Computed values

Within GW (G0W0 from HSE06), trigonal GaIO$_{6}$Pb in P312 (+1% biaxial strain in the (0001) plane) is found to have a calculated smallest direct gap of 4.689 eV.
Within AFQMC, NiAs-type MgTe is found to have a cohesive energy of 3.033 eV/atom. Measurements on MgTe (phase not stated) find a cohesive energy of 2.86 eV per atom (heats of formation).
Within HSE06, Cd2Si2PSb3 in C2 is found to have a calculated smallest direct gap of 1.077 eV.
Within rev-vdW-DF2, hexagonal ordered W$_{0.5}$Mo$_{0.5}$S$_{2}$ in P$\bar{6}$m2 (-1% uniaxial strain along [11-20]) is found to have a volume of 17.9 Å³ per atom.